Simulation summary

When a sheet of Ga2SeS (P-3m1) (4 layers) is calculated with PBE+D3(BJ), the cleavage energy is 0.32 J/m2. When a two-dimensional (2D) nanosheet of Zn2GeP2Cl2 (C2, no. 5) (1 monolayer) is calculated with MACE-MPA-0+D3(BJ) (machine-learned potential) (remark: doubtful: it relaxed to a cell whose proportions differ from the given one's by over 8%), the cleavage energy is 0.40 J/m2.